DFT results

crystal; case; method; remark; ΔE_seg from a substitutional site in bulk Al₃Sc (negative = attractive) [eV]
Cu substituting for Al at the Σ11 (113)[1-10] symmetric tilt grain boundary in L12 Al3Sc; substituting for Al 3.8 Å from the boundary plane, one solute atom per 1.11 nm²; r2SCAN; not checked against measurements; 0.17